First-principles data

Crystal, Space group, Theory, Result
GdMnO3, Pnma, r²SCAN+U shifted to the HSE06 gap, refractive index n_a at 589 nm 2.45; refractive index along the b axis at 589 nm 2.35; refractive index along the c axis at 589 nm 2.55
trigonal strontium erbium indium bromide (SrErInBr₆), "P3̄1c, trigonal", r²SCAN+rVV10 shifted to the HSE06 gap, n_o(589 nm) 1.96; refractive index along the c axis at 589 nm 1.94